Task: estimate the r²SCAN result for Au5Ba2Ge3 (P-4m2, No. 115).
Answer: unit-cell edge length a 4.741 Å and cell length c 10.52 Å

Task: estimate the LDA result for Sn2GeSi4C3 (Cm, No. 8) (remark: doubtful: it includes the strain energy of another functional's geometry).
Answer: E_form 0.34 eV per atom

Q: What does r²SCAN give for a (1 0 0)-oriented surface of Zn2SnSb2 (I4cm, No. 108) (4.2 Å thick film)?
A: The theoretical band gap is 0.00 eV.

Q: What does MVS give for a Sb substitutional on Be in orthorhombic beryllium silicon nitride (Pna2_1, No. 33) (site fraction 1/8)?
A: The net μ_spin per cell is 1 Bohr magnetons.